## hexagonal germanium(IV) oxide, As substitutional on O
DD-RSH-CAM results
remark: the carriers may be the host's own; a charge may not be stable; this method missed its lab check
most positive thermodynamically stable charge state: 7 e

## monoclinic zirconium(IV) oxide, H substitutional on O, orientation average for 1×10²⁰ defects per cm³ of charge -1 on 3-coordinated O sites, excluding phonon scattering by free carriers
r2SCAN + T-matrix and Boltzmann transport results
remark: this method missed its lab check on dopants that give free carriers; the change in the bonds probably reaches beyond the atoms calculated; the host's anharmonic force constants fit less well than usual; sensitive to a small gap between the defect's levels
lattice thermal conductivity κL at 300 K in the mass-only approximation for defect scattering: 10.7 W/m·K

## reaction Ti(N(CH3)2)2Cl2* → Ti(CH3NCH2)(N(CH3)2)Cl2* + H* on Al-terminated Al3Ti(110) precovered with 7.1 CH3 per nm², periodic surface cell of 1.4 square nanometres
optB88-vdW//rev-vdW-DF2 results
remark: the same calculation in rev-vdW-DF2 missed its lab check on clean surfaces' barriers; the layer has a lower arrangement that the search missed; the program warned about an electronic state; the search may have missed a lower arrangement of the layer; the layer is metastable
transition-state energy relative to the gas-phase reactant: 1.22 eV

## non-crystalline Ga-Zn oxide of metal composition Ga:Zn = 5:1, O atom (bonded to 4 Ga; to 3 Ga without the defect; 3.07 Å from the defect) at an O vacancy (charge 0; the missing O was bonded to 3 Ga and 1 Zn; nearest metals Ga at 1.6 Å, Ga at 1.8 Å, Ga at 2.1 Å, Zn at 2.7 Å and Ga at 3.5 Å)
DFT-r2SCAN results
remark: not checked against measurements; a learned potential made the glass; with the core hole its sign may differ
ΔEB(O 1s, initial state) with respect to the pristine-film O average: -0.34 eV
O 1s binding energy shift without final-state effects, relative to the same atom in the absence of the defect: 0.00 eV

## 6-layer stack of BN in Ab Bc Ca Ab Bc Ab stacking, stacking sequence read from the bottom up, capital letters denote anions
rev-vdW-DF2 results
remark: not checked against measurements
⟨φ⟩_2 − ⟨φ⟩_1 (layer averages of the electrostatic potential at the atoms, numbered from the lowest layer): 163.0 mV
⟨φ⟩_3 − ⟨φ⟩_2 (layer averages of the electrostatic potential at the atoms, numbered from the lowest layer): 143.3 mV
⟨φ⟩_4 − ⟨φ⟩_3 (layer averages of the electrostatic potential at the atoms, numbered from the lowest layer): 141.9 mV
⟨φ⟩_5 − ⟨φ⟩_4 (layer averages of the electrostatic potential at the atoms, numbered from the lowest layer): 134.0 mV
⟨φ⟩_6 − ⟨φ⟩_5 (layer averages of the electrostatic potential at the atoms, numbered from the lowest layer): -157.1 mV

## the reaction AlH3* + CuCl* → AlH3Cl* + Cu* on Al/Cu-terminated θ-CuAl2(101)
r2SCAN+rVV10//rev-vdW-DF2 results
remark: this method puts whole depositions too far uphill
reaction energy with each species adsorbed separately: 0.02 eV

## O at the Σ5 (210)[001] symmetric tilt grain boundary in fcc Ag, one solute atom per 0.75 nm²
RPBE results
remark: the same calculation in r2SCAN missed its lab check
energy change on moving the solute from an interstitial site in bulk Ag to the most stable segregation site: -0.47 eV

## reaction Zr(CH2)(CH3)Cp2* → Zr(CH3)Cp2* + CH2* on Si-terminated ZrSi2(021) (axes c < a < b)
r2SCAN+rVV10//rev-vdW-DF2 results
remark: this method puts whole depositions too far uphill
reaction energy with each species adsorbed separately: -0.07 eV

## NbAs (space group I41md), free-standing 0.68 nm thick (112) film, 6 atomic layers, unlike faces with the top one Nb-terminated, with 3.2 F atoms/nm² adsorbed in an ordered layer on the top face
RPBE on rescaled r2SCAN geometries results
remark: functionals differ widely on its moments
largest local magnetic moment on any atom: 0.64 μB
algebraically smallest magnetic moment on any atom (largest moment defined as positive): -0.02 μB
net magnetic moment per 13-atom cell (sum of atomic moments): 2.05 μB

## bare Si0.5Ge0.5(100), with buckled dimers (p(2×2)), O atom (bonded to H and C, and to Si of the surface) of intact adsorbed iPrOH, coverage 0.82 per nm²
r2SCAN on r2SCAN+rVV10 geometries results
remark: one random arrangement of the alloy
net Bader charge of the oxygen atom in the ground state: -1.28 e
Bader charge on core-ionised O, counting the hole's positive charge: -1.06 e
adsorbate Bader electron gain in the core-hole state (overstates charge transfer): 0.24

## C adatom on Mo(321) precovered with 18.9 O atoms per nm², periodic surface cell of 1.11 square nanometres
optB88-vdW//rev-vdW-DF2 results
remark: the same calculation in rev-vdW-DF2 missed its lab check on clean surfaces; the surface itself rearranges; the layer rearranges into a higher form than its reference, and a lower one may exist; the layer has a lower arrangement that the search missed; may include a further rebuilding of the surface
energy of formation from CH4(g) and H2(g): 0.88 eV
weakening of adsorption relative to the clean surface (positive if weaker): -0.15 eV

## the gas-phase abstraction Ti(CH3)Cl3 + OH → Ti(CH2)Cl3 + H2O
transition-state theory with Eckart tunneling on CCSD(T)//ωB97X-D3(BJ) results
remark: not checked against measurements; its basis overbinds saddles with such heavy atoms, so the barrier is probably too low
log10 k at 100 °C (high-pressure limit, k in cm³ molecule⁻¹ s⁻¹): -13.6
log10 k at 200 °C (high-pressure limit, k in cm³ molecule⁻¹ s⁻¹): -13.3
log10 k at 300 °C (high-pressure limit, k in cm³ molecule⁻¹ s⁻¹): -13.1
log10 k at 400 °C (high-pressure limit, k in cm³ molecule⁻¹ s⁻¹): -12.9

## trinickel silicide (Ni3Si) (space group Pm-3m), Mn diffusing by the vacancy mechanism, substituting for Ni, as a complex with a vacant Ni site
RPBE on r2SCAN geometries results
remark: not checked against measurements
binding energy of the solute–vacancy pair (positive values mean binding): 0.04 eV

## monoclinic hafnium(IV) oxide (space group P2_1/c), interstitial Cu atom complexed with a Sr substitutional on Hf, charge 0, spin 1/2, about C1 symmetry, nucleus: Sr with 7 O at 2.27 to 2.48 Å, part of the defect, 3.04 Å from the atom with the most spin
DFT-HSE06 results
⁸⁷Sr quadrupolar coupling constant CQ: 47.9 MHz
nuclear quadrupole coupling asymmetry η: 0.55
net spin within the atom's Voronoi cell: -0.001 electrons
integrated d spin density inside the atomic PAW sphere: -0.001 electrons

## wurtzite-type GaN with beryllium substituted on 25% and silicon on 25% of the cation sites, unstressed, one Ga24Be12Si12N48 SQS, +P to −P along the lowest unconstrained path located, 48 f.u. switched
HSE06 on r2SCAN+rVV10 geometries results
remark: not checked against measurements
polarization switching barrier: 88.8 meV per formula unit

## reaction Ti(CH3)2Cp2(g) + 16 SiH2I2(g) → TiSi2(s) + 2 SiI4(g) + 12 SiI2(g) + 12 CH4(g)
rev-vdW-DF2 results
remark: this method missed its lab check, putting depositions too far uphill
electronic reaction energy ΔEr: 1.45 eV
Gibbs free energy of reaction at 200 °C and 1 bar partial pressure of each gas: -3.24 eV
Gibbs free energy of reaction at 300 °C and 1 bar partial pressure of each gas: -4.50 eV
Gibbs free energy of reaction at 400 °C and 1 bar partial pressure of each gas: -5.74 eV

## bare Cu(100), ordered monolayer of the amine C6H7N (R-NH2 → RNH2*, R = phenyl), 3.94 molecules per nm², 2 per cell
rev-vdW-DF2 results
remark: not checked against measurements
φ (uncoated substrate): 4.82 eV

## amorphous In-Ga-Zn oxide (In:Ga:Zn = 1:4:1), O atom (bonded to 2 Ga at 1.76 to 1.81 Å), defect-free, quenched sample 7
DFT-r2SCAN results
remark: such values missed their lab check; a learned potential made the glass
nuclear quadrupole coupling constant C_Q of ¹⁷O: 4.56 MHz
asymmetry parameter of the nuclear quadrupole interaction: 0.81

## diamond(111):H at one monolayer, one H bonded to each outermost C atom, etch step (*C)3CH + HCl(g) → (*C)3CCl + H2(g) (HCl replacing H), lateral cell size: 0.88 nm²
HSE06-D3(BJ)//r2SCAN+rVV10 results
remark: not checked against measurements
initial-state adsorption energy Ead (negative for binding): -0.16 eV
overall reaction energy (isolated reactants to isolated products): 0.68 eV
reaction energy before product desorption (relative to isolated reactants): 0.62 eV
desorption energy of the gas-phase product: 0.06 eV

## Ga segregant at the O-terminated Mo(110)/SiO2(0001) coincidence interface (SiO2 as α-quartz), one solute per 1.19 nm² of interface, lattice-matched at 17:6 surface cells with a 4.7° twist, mismatch strain of -0.9% and -4.3% taken up by SiO2
RPBE results
remark: not checked against measurements; an idealized interface, with no sites tried inside the SiO2; the partner has distorted
lowest segregation energy, referenced to a substitutional site in bulk Mo (negative values favour segregation): -0.51 eV

## amorphous In-Ga oxide (In:Ga = 2:1), In atom (bonded to 6 O; 3.07 Å from the defect) at interstitial H (charge +1; as a hydroxyl; nearest metals In at 2.5 Å, In at 2.5 Å, In at 2.6 Å, In at 2.9 Å and Ga at 3.0 Å)
HSE06 on r2SCAN geometries results
remark: such values missed their lab check, which had only other elements; a learned potential made the glass
¹¹⁵In C_Q: 176 MHz

## amorphous SiO2 functionalized with Si-CH3 at 4.1 groups per nm², etch step (*O)2Si(CH3)2 + HF(g) + HF(g) → (*O)SiF(CH3)2 + *OH + HF(g) (HF breaking the Si-O back bond, with a second HF as the proton's relay), cleavage of the 1.65 Å bond of the Si initially coordinated by O at 1.64 and 1.65 Å and C at 1.84 and 1.85 Å, cell area 1.45 nm²
HSE06-D3(BJ)//r2SCAN+rVV10 with a ωB97M-V cluster correction results
remark: r2SCAN+rVV10 missed its lab check on barriers; may include the release of crowding strain; one patch of a glass that a learned potential made; one site of one small amorphous model
TS energy relative to isolated reactants: 0.25 eV

## glassy In2O3, O atom (bonded to 3 In; 3.19 Å from the defect) at an O vacancy with one H 2.8 Å away (charge -1; as H on metal; the missing O was bonded to 4 In; the metals nearest to the vacant site are In at 1.8 Å, In at 2.1 Å, In at 2.1 Å, In at 2.6 Å and In at 3.7 Å)
DFT-r2SCAN results
remark: such values missed their lab check; a learned potential made the glass; it may ionize in a larger cell; metals trap two of the electrons, and in HSE06 such forms are almost never as stable as charge +1
nuclear quadrupole coupling constant C_Q of ¹⁷O: 5.39 MHz
asymmetry parameter of the nuclear quadrupole interaction: 0.14

## hexagonal lanthanum sesquioxide (space group P-3m1), Cr substitutional on La, charge +1, spin 1, about C3v symmetry, nucleus: La with 7 O at 2.33 to 2.69 Å, 3.38 Å from the atom with the most spin, mean of 3 alike
DFT-HSE06 results
remark: hardly checked against measurements for such a metal; the isotropic part lacks core polarization
isotropic HFCC for lanthanum-139: 19.3 MHz
anisotropic ¹³⁹La hyperfine coupling constant b (A∥ = a + 2b): 1.34 MHz

## a-In–Ga–Zn–O with cation ratio In:Ga:Zn = 2:3:1, O atom (bonded to 2 In and 1 Ga at 1.91 to 2.05 Å), defect-free, melt-quenched sample 4
HSE06 on r2SCAN geometries results
remark: such values missed their lab check; a learned potential made the glass
nuclear quadrupole coupling constant C_Q of ¹⁷O: 5.87 MHz

## N vacancy near the SiO2/Al0.25Ga0.75N interface, polar faces of Al0.25Ga0.75N, 0.7 Å into the Al0.25Ga0.75N from interface 2, the N face, (000-1), of Al0.25Ga0.75N against SiO2, at a site bonded to 1 Al + 2 Ga + 1 Si
DFT-HSE06 results
remark: one site in one model; a metastable level; the defect moves or rebonds away from this site; includes a wider rearrangement of the stack; its rebonding leaves an atom further out short of a bond; this method missed its lab check
(+2/+1) charge transition level above the VBM of amorphous SiO2: 1.50 eV
E_CBM(a-SiO2) − ε(+2/+1): 5.97 eV

## amorphous In-Zn oxide (In:Zn = 5:1), O atom (neighbours In at 2.07 Å (which has 5 O), In at 2.09 Å (5 O), In at 2.12 Å (5 O)), defect-free, quenched sample 7
LAK ΔSCF on r2SCAN geometries results
remark: not checked against measurements; a learned potential made the glass
core-electron binding energy shift ΔCEBE of O 1s from the O mean in the defect-free film: 0.19 eV

## amorphous In-Zn oxide (In:Zn = 1:2), Zn atom (bonded to 4 O; 3.80 Å from the defect) at interstitial H (charge -1; as H on metal; nearest metals Zn at 1.6 Å, Zn at 1.9 Å, In at 2.2 Å, Zn at 3.0 Å and In at 3.4 Å)
HSE06 on r2SCAN geometries results
remark: such values missed their lab check; a learned potential made the glass; usually not the lowest form at this charge
⁶⁷Zn NQCC (C_Q): -31.5 MHz

## non-crystalline In-Zn oxide of metal composition In:Zn = 1:5, O atom (bonded to 4 Zn; to 5 Zn without the defect; 3.40 Å from the defect) at an O vacancy holding one H (charge +1; as H on metal; the missing O was bonded to 4 Zn; nearest metals Zn at 1.9 Å, Zn at 2.0 Å, Zn at 2.1 Å, Zn at 3.1 Å and Zn at 3.1 Å)
DFT-r2SCAN results
remark: such values missed their lab check; a learned potential made the glass; the sign means little, as η is near 1
nuclear quadrupole coupling constant C_Q of ¹⁷O: -2.75 MHz
asymmetry parameter of the nuclear quadrupole interaction: 0.95

## a-In–Ga–Zn–O with cation ratio In:Ga:Zn = 1:3:2, O atom (bonded to 2 Ga and 1 Zn; 2.94 Å from the defect) at an O vacancy (charge +2; the missing O was bonded to 1 In and 2 Ga; nearest metals In at 2.2 Å, Ga at 2.4 Å, Ga at 2.8 Å, Ga at 2.9 Å and Zn at 3.0 Å)
LAK on r2SCAN geometries results
remark: such values missed their lab check; a learned potential made the glass
nuclear quadrupole coupling constant C_Q of ¹⁷O: 4.99 MHz

## Si(CH3)(OH)2–OSiH3 + H3O⁺(aq) (Si–O acid hydrolysis, low-k OSG cluster model), no additional explicit waters, 1 M etchant, associative pathway
r2SCAN-D4/SMD//B3LYP-D4 results
remark: this method missed its lab check; the change with temperature is unreliable; with so few waters the barrier may be far off
common logarithm of the transition-state theory (TST) rate per bond per second in 1 molar etchant at 80 °C: 1.0
common logarithm of the transition-state theory (TST) rate per bond per second in 1 molar etchant at 160 °C: 3.1

## pristine W(110), surface W atom (bonded to 10 W, and to C of the adsorbate; level with the adsorbate-free surface's top heavy atom; one of 4 alike) beside reacted CF3 (split into CF (on W) and 2 × F (on W)), at a coverage of 0.88/nm²
PBEsol ΔSCF on r2SCAN+rVV10 geometries results
remark: its lab check passed, but had no case like this; other products may be lower
W 4f7/2 core-level binding energy relative to EF (calibrated against one experimental peak): 31.17 eV
ΔEB(W 4f7/2) relative to the substrate line: -0.23 eV